Computed values

Task: estimate the rMS-RPBEl result for a (11-20)-oriented BiInAu surface [P6<sub>3</sub>mc] (film thickness 4.5 Å).
Answer: work function 3.98 eV

Q: What does r2SCAN give for the Ni<sub>Hf</sub><sup>0</sup> defect (14-fold site) in AlNiPdHf [P-6m2] (32-atom host supercell, chemical potentials taken from the elemental phases)?
A: The formation energy is 2.78 eV.

Task: estimate the HISS result for a (110) surface slab of Pd<sub>5</sub>ZrCa<sub>4</sub> (≈10-Å-thick layer, film plane {110} in the underlying cubic frame, outermost Ca exchanged for La).
Answer: work function 2.93 eV

Q: What does MS0 give for Al<sub>5</sub>AgNi<sub>4</sub> [P4/mmm]?
A: The density of states within about 0.4 eV of the Fermi level is 0.344 states/eV per atom.

Task: estimate the HSE06 result for a (11-20)-oriented ordered Sr<sub>0.5</sub>Ca<sub>0.5</sub>AgAs surface [P-3m1] (film thickness 11.1 Å).
Answer: calculated smallest direct gap 0.524 eV

Q: What does PBEsol give for In2SiSTe2 [Fmm2]?
A: The volume is 27.4 Å³ per atom.

Q: What does HSE06 give for Cu<sub>2</sub>SrAsSb [P4/nmm]?
A: The calculated band gap is 0.00 eV.

Task: estimate the r2SCAN+D3(BJ) result for V<sub>2</sub>Se<sub>3</sub>SN<sub>6</sub>Cl<sub>4</sub> [P1].
Answer: formation energy -0.28 eV per atom

Task: estimate the v2-sregTM result for a neutral Zr vacancy (4-fold site) in Zr3Ge2 [P4/mbm] (30-atom cell).
Answer: density of states within about 0.4 eV of the Fermi level 0.673 states/eV per atom

Task: estimate the PBEsol result for Al<sub>9</sub>Ni<sub>2</sub>Co<sub>4</sub> [R3].
Answer: volume 13.4 Å³ per atom

Task: estimate the HISS result for the (110) surface of V3W [Fm-3m] (10.6 Å film).
Answer: density of states within about 0.2 eV of the Fermi level 0.886 states/eV per atom

Task: estimate the PBEsol result for the Si<sub>Ge</sub><sup>0</sup> defect (next to 4 Ge) in ordered Ge<sub>0.75</sub>Si<sub>0.25</sub> [Cmcm] (Ge-rich case, periodic cell with 32 atoms).
Answer: formation energy -0.05 eV

Q: What does mTASK give for a (100)-oriented AlSc<sub>4</sub>YN<sub>6</sub> surface [C2/m] (film thickness 14.2 Å)?
A: The electron affinity is 1.43 eV.

Task: estimate the r2SCAN+D3(BJ)-ATM result for the C<sub>N</sub> defect (next to 1 Mg and 3 Sc) in SnSc<sub>6</sub>MgN<sub>8</sub> [P-42m] (1-in-16 replacement).
Answer: net spin moment of the cell 1 μB and largest spin moment on one atom 0.555 μB

Task: estimate the HSE06 result for a (100)-oriented BiPd<sub>4</sub>Pt surface [C2/m] (film thickness 9.3 Å).
Answer: work function 4.85 eV

Task: estimate the HSE06 result for a (100)-oriented ordered Sn<sub>0.5</sub>Si<sub>2</sub>Ge<sub>1.5</sub>C surface [Imm2] (film thickness 5.2 Å).
Answer: calculated band gap 0.00 eV